Simulation summary

Ge dangling bond with three Ge back-bonds in the near-interface region of Ge(111) covered by GeO2, 1.0 Å deep in Ge, measured from interface 1
functional: r²SCAN
remark: one site in one model; one charge is only metastable; the same calculation in HSE06 failed its lab check on Si and SiC
(+1/0) charge transition level above the Ge VBM: -0.42 eV
(0/-1) charge transition level above the Ge VBM: -0.06 eV